At the HSE06 ΔSCF on r2SCAN+rVV10 geometries level, a surface Si atom (bonded to 3 Si, and to Hf of the adsorbate; 0.1 Å above the adsorbate-free surface's top heavy atom) beside the adsorbed product of the step Si-H* + HfI4 → Si-HfI3* + HI on Si(100)-(2×1), with one H on each dimer atom (coverage 0.85 per nm²) (remark: its lab check passed, but had no case like this; the product may have lower forms) shows a Si 2p3/2 binding energy (referenced to the vacuum level of the adsorbate-free surface, calibrated to one measured line) of 103.72 eV and a XPS chemical shift of Si 2p3/2 from the substrate component of -0.20 eV. According to transition-state theory on optB88-vdW//r2SCAN+rVV10, the reaction O-H* + Mo(NMe2)4 → O-Mo(NMe2)3* + HNMe2 (Mo(NMe2)4 = tetrakis(dimethylamido)molybdenum) on amorphous TiO2 with 4.1 OH per nm² (1.46 nm² cell, gas at 10 Pa) (remark: r2SCAN+rVV10 missed its lab check on sticking probabilities; a lower path may exist; one patch of a glass that a learned potential made) has a lg(k_rev/s⁻¹), T = 250 °C of 5.4 and a log10 of the reactive uptake coefficient at 250 °C of 0.0.